* Mo5Al2C3 in R-3m: SevenNet-l3i5 (machine-learned potential) ΔHf -0.14 eV per atom
* AgFeSnSe4 in No. 74: DFT-PBEsol longest Ag bond length in the first coordination shell 2.603 Å
* RbLi2BrCl2 in Immm, -1.6% uniaxial strain along [010]: HSE06+BSE binding energy Eb of the lowest-energy direct exciton 0.859 eV, first bright exciton energy EX 5.290 eV, n at 589 nm including e–h interaction 1.830
* Mg5RhZn in No. 123: AM05 average DOS within approximately ±0.2 eV of the Fermi level 0.422 states/eV per atom, polycrystalline shear modulus in the Voigt-Reuss-Hill approximation 28.39 GPa, modulus of elasticity (Hill average) 73.07 GPa, second-order elastic constant C11 107.4 GPa, second-order elastic constant C12 19.45 GPa, second-order elastic constant C13 46.95 GPa
* 3R-YCuO2: DFT-PBEsol ΔHf -2.41 eV per atom
* Nb2V3Mo in No. 166: DFT (r2SCAN) mass per unit volume 7.713 g/cm³, mean nearest-neighbour (NN) spacing 2.681 Å, cell parameter a 5.123 Å, lattice constant c 12.35 Å, mean V-site bond distance (CN = 6) 2.553 Å
* MoCl6 in P-31m, at 0.5 GPa: DFT (LDA) mh* (harmonic average over directions) 2.165 mₑ
* InGa6N7 in No. 146: DFT-PBEsol effective mass of electrons 0.13 mₑ
* Al2GaSe3 in C2/m: revM06 calculated minimum vertical band gap 3.920 eV
* ordered Ba0.5Sr0.5Al2S4 in No. 21, -2% biaxial strain in the (100) plane: hybrid DFT (HSE06) calculated minimum vertical band gap 4.851 eV, total energy per atom referenced to zero strain 4.719 meV/atom, avg. in-plane stress (+ = tension) -1.534 GPa
* Pb2Cd3S3Se2 in No. 160: DFT (r2SCAN) effective mass of electrons 0.68 mₑ
* ordered Cd0.5Hg0.5Se0.25Te0.75 in No. 38: hybrid DFT (HSE06) calculated energy band gap 0.41 eV
* LaPdGeN in No. 129: PET-OMat-S (machine-learned potential) cell volume per atom 17.8 Å³ per atom
* Ca3HfTiMnO9 in No. 156: DFT-PBEsol cell volume per atom 11.6 Å³ per atom
* TiCo6Ge5 in No. 65: DFT-PBEsol average DOS within approximately ±0.4 eV of the Fermi level 0.770 states/eV per atom, spin polarization around the Fermi energy -28.23 %, maximum spin magnetic moment on a single atom 0.683 Bohr magnetons
* CsRbLi2SnO4 in No. 2: hybrid DFT (HSE06) calculated energy band gap 4.45 eV